The etch step *Ga + *AsH2 + HBr(g) → *Ga-Br + AsH3(g) (HBr turning AsH2 into AsH3; once the site has reacted with 2 HBr) on pristine GaAs(110) (1.35 nm² surface cell) was studied in r2SCAN+rVV10 (remark: not checked against measurements; a better way to the gas may need less; the barrier may be largely the molecule's release from another site), where its overall barrier (largest rise from any state to a later one, desorption included) equals 1.03 eV.
Within HSE, Pt on a lattice site in carbon (Fd-3m) (total magnetic moment 0 μB for q = 0 and 1 μB for q = -1, metastable configuration at q = -1) (remark: the spin is unsure) is found to have a mass-weighted displacement ΔQ between the charge states (0/-1) of 0.95 amu^½ Å and a largest displacement of an atom between the charge states (0/-1) of 0.07 Å.
Within G0W0@ωB97X-D3(BJ)//ωB97X-D3(BJ), gaseous Hf(EtCp)(NMe2) (name: (dimethylamido)(ethylcyclopentadienyl)hafnium) (remark: not checked against measurements; spin-contaminated) is found to have a binding energy of occupied level 1 (counted from the highest, with levels of like energy grouped) of 5.8 eV, a binding energy of occupied level 2 (counted from the highest, with levels of like energy grouped) of 8.0 eV, a binding energy of occupied level 3 (counted from the highest, with levels of like energy grouped) of 8.8 eV, a binding energy of occupied level 4 (counted from the highest, with levels of like energy grouped) of 9.1 eV, a binding energy of occupied level 5 (counted from the highest, with levels of like energy grouped) of 10.8 eV and a binding energy of occupied level 6 (counted from the highest, with levels of like energy grouped) of 12.3 eV.
Ta(NMe2)5 adsorbed on bare monoclinic HfO2(001) (undissociated, 0.95 molecules/nm²) was studied in r2SCAN+rVV10 (remark: partly dissociated, with a bond stretched by over 18%; the clean slab may have lower forms; at best metastable, as a reacted form is lower in r2SCAN+rVV10), where its deformation energy of the surface equals 0.88 eV, its deformation energy of the adsorbate equals 2.61 eV, its interaction energy of the deformed adsorbate and surface equals -6.08 eV and its nonlocal dispersion term of the adsorption energy equals -1.19 eV.